r2SCAN gives P_N in wurtzite aluminium nitride (spin state with total moment 0 μB for defect charge +2 and 1 μB for defect charge +1, metastable form of the defect at charge +2) (remark: one charge would lose its carrier to a band; this method missed its lab check) a transition level above valence band (+2/+1) of -0.21 eV and a transition level below conduction band (+2/+1) of 5.12 eV.
ωB97M-V/SMD//B3LYP-D4 predicts that aqueous-phase Si–Si bond scission in the SiHF2-SiH3 cluster model of Si through acid hydrolysis by H3O⁺ (with 3 extra explicit water molecules and 1 M etchant, via an associative route) (remark: this method missed its lab check; probably too high, as the hydronium must stay beside the bond) has a gas-phase electronic part of the Gibbs energy barrier at 25 °C of 229.8 kJ/mol, a continuum solvation part of the Gibbs energy barrier at 25 °C of -148.3 kJ/mol, a zero-point part of the Gibbs energy barrier at 25 °C of 10.8 kJ/mol, a thermal enthalpy part of the Gibbs energy barrier at 25 °C of -6.2 kJ/mol and an entropic (-TΔS) part of the Gibbs energy barrier at 25 °C of 64.6 kJ/mol.
r2SCAN predicts that Li on Mo's site in MoC (P-6m2) (rich limits set by the pure elements or spontaneous vacancies, ignoring other compounds) (remark: not checked against measurements) has a solution energy (Mo-rich, Li from bulk Li) of 3.76 eV and a solution energy (C-rich, Li from bulk Li) of 3.33 eV.
transition-state theory with Eckart tunneling on ωB97M-V//ωB97X-D3(BJ) gives the reaction Al(CH3)2Cl(g) + Si2Cl6(g) → Al(SiCl3)(CH3)Cl(g) + SiCl3CH3(g) (remark: not checked against measurements) a log10 of the reaction probability per collision (100 °C, high-pressure limit) of -21.8, a log10 of the reaction probability per collision (200 °C, high-pressure limit) of -18.6, a log10 of the reaction probability per collision (300 °C, high-pressure limit) of -16.5 and a log10 of the reaction probability per collision (400 °C, high-pressure limit) of -15.0.
harmonic transition-state theory on r2SCAN+rVV10//rev-vdW-DF2 predicts that the reaction Ti(C6H6)2* → Ti(C6H6)* + C6H6* on Si-terminated C54-TiSi2(111) precovered with 8.8 Cl per nm² (1.82 nm² cell) (remark: the same calculation in rev-vdW-DF2 missed its lab check on clean surfaces' barriers; the surface itself rearranges; an adsorbed state may be short-lived; the layer has a lower arrangement that the search missed; the barrier may be far too high, as the path may not begin at the reactant's lowest pose; the layer rearranges into a higher form than its reference, and a lower one may exist; may include a further rebuilding of the surface; DFT didn't follow the whole path; may be too fast, as any rise to the separated fragments isn't counted) has a log10 of the forward rate constant in s⁻¹ (200 °C) of 9.6, a log10 of the forward rate constant in s⁻¹ (300 °C) of 10.1 and a log10 of the forward rate constant in s⁻¹ (400 °C) of 10.5.
PBEsol predicts that B diffusion in bulk Ir (remark: the same calculation in r2SCAN missed its lab check) has an activation energy including any defect formation of 2.50 eV.
r2SCAN with HSE06 band edges predicts that B_Zr in antiferroelectric lead zirconium oxide (remark: a further charge may be stable; this method missed its lab check) has a highest stable charge of 1 e.
r2SCAN+rVV10 predicts that the etch step (*Si)(*SiH)2SiH + Br2(g) → (*SiH)2SiHBr + *SiBr (Br2 breaking the Si-Si back bond) on H-Si(110) surface with each top Si atom singly terminated (supercell cross-section 1.25 nm²) (remark: its k-points omit Γ, so the gap may be too wide) has a highest occupied level of the slab (before the step, relative to vacuum) of -5.31 eV, a lowest unoccupied level of the slab (before the step, relative to vacuum) of -3.23 eV, a highest occupied level of the slab (after the step, with any gaseous product gone, relative to vacuum) of -5.71 eV and a lowest unoccupied level of the slab (after the step, with any gaseous product gone, relative to vacuum) of -3.61 eV.